Calculated properties

monoclinic RbCoTiSe3 in P2_1/m; r2SCAN; electron mass (along b): 0.52 m_e; electron mass (at 13° from [101]): 2.3 m_e; electron mass (at 7° from [10−1]): 10 m_e
IBr in Cmcm; r2SCAN+rVV10; electron mass (along c): 0.89 m_e; electron mass (along b): 1.1 m_e; electron mass (along a): 4.1 m_e
rhombohedral LiZr2(AsO4)3 in R-3c; r2SCAN; electron mass (in the ab plane): 2.1 m_e; electron mass (along c): 2.0 m_e
rhombohedral Ba3GeO5 in R3m; r2SCAN; electron mass (in the ab plane): 0.43 m_e; electron mass (along c): 0.46 m_e
PtP2Br8 in C2/m; r2SCAN+rVV10; electron mass (at 8° from a): 0.46 m_e; electron mass (along b): 0.88 m_e; electron mass (at 8° from the normal to the ab plane): 1.2 m_e
Cs2Mo4O13 in P-1; r2SCAN; electron mass (at 5° from a): 11 m_e; electron mass (at 18° from c): 33 m_e
rhombohedral Sr3La4O9 in R3; r2SCAN; electron mass (in the ab plane): 0.65 m_e; electron mass (along c): 0.69 m_e
orthorhombic Mg11Mn2O13 in Immm; r2SCAN+U; electron mass (along b): 0.37 m_e; electron mass (along a): 0.38 m_e; electron mass (along c): 0.41 m_e
K2InGaO4 in I-4; r2SCAN; electron mass (in the ab plane): 0.41 m_e; electron mass (along c): 0.38 m_e
hexagonal Sr3VN3 in P6_3/m; r2SCAN; electron mass (in the ab plane): 3.2 m_e; electron mass (along c): 1.6 m_e
rhombohedral Ca2AsAt in R-3m; r2SCAN+rVV10; electron mass (in the ab plane): 0.45 m_e; electron mass (along c): 0.52 m_e
triclinic C18H14N4 in P-1; r2SCAN+rVV10; electron mass (at 28° from [110]): 2.5 m_e; electron mass (at 26° from [1−10]): 9.2 m_e; electron mass (at 10° from [01−1]): 15 m_e
orthorhombic Fr2USe3 in Cmcm; r2SCAN+rVV10; electron mass (along c): 3.0 m_e
rhombohedral Li2TlPuO6 in R3; r2SCAN; electron mass (in the ab plane): 1.3 m_e; electron mass (along c): 0.94 m_e
monoclinic Na2Sr3PuO6 in C2/m; r2SCAN; electron mass (at 9° from [101]): 9.3 m_e; electron mass (along b): 26 m_e; electron mass (at 9° from [10−1]): 32 m_e
monoclinic BaAt2·2H2O in C2/c; r2SCAN; electron mass (at 3° from c): 0.23 m_e; electron mass (along b): 0.24 m_e; electron mass (at 3° from the normal to the bc plane): 0.27 m_e
monoclinic Na3Sr2TaS6 in C2/m; r2SCAN; electron mass (at 18° from the normal to the bc plane): 1.1 m_e; electron mass (at 18° from c): 1.2 m_e; electron mass (along b): 1.2 m_e
triclinic C22H32Cl2Cu2N6O10 in P-1; r2SCAN+rVV10; electron mass (along b): 41 m_e
rhombohedral Tl2GeTe3O12 in R-3m; r2SCAN; electron mass (in the ab plane): 0.44 m_e; electron mass (along c): 0.38 m_e
monoclinic RbK3Cd2Sn2 in Pm; r2SCAN; electron mass (along b): 0.29 m_e; electron mass (at 10° from [10−1]): 0.67 m_e; electron mass (at 11° from [101]): 1.9 m_e
triclinic LaAlO3 in P-1; r2SCAN; electron mass (at 14° from [110]): 0.76 m_e; electron mass (at 14° from c): 1.1 m_e; electron mass (at 23° from [1−10]): 1.3 m_e
rhombohedral Ca2DyUO6 in R3; r2SCAN+U; electron mass (in the ab plane): 7.3 m_e; electron mass (along c): 5.8 m_e
monoclinic CuBS2 in P2_1; r2SCAN; electron mass (at 10° from a): 0.57 m_e; electron mass (along b): 0.88 m_e; electron mass (at 10° from the normal to the ab plane): 2.9 m_e
rhombohedral LiAm3TaO6 in R-3c; r2SCAN; electron mass (in the ab plane): 2.1 m_e; electron mass (along c): 0.87 m_e